Hf6ZrTiPd4 (I4mm) was studied in PBEsol, where its longitudinal wave velocity of the polycrystalline aggregate equals 4.267 km s⁻¹, its transverse elastic wave velocity in the polycrystal equals 2.177 km s⁻¹ and its elastic-constant Debye temperature TD equals 274.6 K.
ordered Ga0.2Al0.8As0.2Sb0.8 (No. 160) (-3% (0001) biaxial strain) was studied in TM (remark: doubtful: the cell isn't fully relaxed), where its total energy per atom referenced to zero strain equals 19.06 meV atom⁻¹ and its average in-plane stress (σxx + σyy)/2 (tensile > 0) equals -3.826 GPa.
Within PBEsol, ordered MgS0.5Se0.5 (No. 166) (+1% (0001) biaxial strain) (remark: without LO-TO splitting) is found to have a highest optical phonon frequency at Γ of 340 1/cm.
Pt4Si3Ge (R3m) was studied in SCAN (remark: doubtful: it includes the strain energy of another functional's geometry), where its enthalpy of formation equals -0.6 eV per atom.